1. NH4BPO4F in P213, holes: HSE06 with spin–orbit coupling (remark: The holes are so heavy that they may hop rather than move in bands, which the calculation assumes) thermopower at 900 K for a doping level of 1e+18 cm⁻³ 865 uV/K, thermopower at 900 K for a doping level of 1e+19 cm⁻³ 667 uV/K, thermopower at 900 K for a doping level of 1e+20 cm⁻³ 468 uV/K, thermopower at 900 K for a doping level of 1e+21 cm⁻³ 268 uV/K
2. Mg2Cd3TeS4 in I-4m2, electrons: HSE06 with spin–orbit coupling thermopower at 900 K for a doping level of 1e+18 cm⁻³ -431 uV/K, thermopower at 900 K for a doping level of 1e+19 cm⁻³ -240 uV/K, thermopower at 900 K for a doping level of 1e+20 cm⁻³ -88 uV/K
3. tetragonal Ag2ZnGeTe4 in I-4, p-type conduction: r2SCAN with spin–orbit coupling (remark: The undoped crystal's own electrons and holes change the coefficient by 10 μV/K or more up to 10¹⁹ per cm³ at 600 K and up to 10¹⁹ at 900 K, and the second set's often at heavier doping and lower temperature too. Those values, of which some even have their sign reversed, hang on the gap, and on giving electrons and holes the same relaxation time. r2SCAN usually makes a gap too narrow. HSE06 gives these bands a gap of 0.72 eV) thermopower at 900 K for a doping level of 1e+18 cm⁻³ -14 uV/K, thermopower at 900 K for a doping level of 1e+19 cm⁻³ 154 uV/K, thermopower at 900 K for a doping level of 1e+20 cm⁻³ 213 uV/K, thermopower at 900 K for a doping level of 1e+21 cm⁻³ 89 uV/K
4. hexagonal erbium nickel arsenide (Er2NiAs2) in P63/mmc, p-type conduction: r2SCAN with spin–orbit coupling (remark: The undoped crystal's own electrons and holes change the coefficient by 10 μV/K or more up to 10²¹ per cm³ at 300 K, up to 10²¹ at 600 K and up to 10²¹ at 900 K, and the second set's often at heavier doping and lower temperature too. Those values, of which some even have their sign reversed, hang on the overlap, and on giving electrons and holes the same relaxation time. r2SCAN can close a real gap. In the DFT code and without spin-orbit coupling, HSE06 gives these bands no gap) thermopower at 900 K for a doping level of 1e+18 cm⁻³ -25 uV/K, thermopower at 900 K for a doping level of 1e+19 cm⁻³ -25 uV/K, thermopower at 900 K for a doping level of 1e+20 cm⁻³ -23 uV/K, thermopower at 900 K for a doping level of 1e+21 cm⁻³ -9 uV/K